First-principles data

- stepped Ir(211) with one Ir atom at a depth of 2.2 Å replaced by Al: BEEF-vdW on rescaled rev-vdW-DF2 geometries (remark: the same calculation in rev-vdW-DF2 missed its lab check on pure metals) formation energy of substitutional Al on the Ir site (referenced to the elemental solids) -1.86 eV, segregation energy relative to the equivalent site 4.6 Å below the surface (negative if this site is favored) -0.55 eV
- Ag substituted at the Ta position in non-crystalline Ta₄N, arithmetic mean over sites: RPBE on r2SCAN geometries (remark: not checked against measurements; a learned potential made the glass) ΔE_sub, reference: bulk Ag, bulk Ta 1.73 eV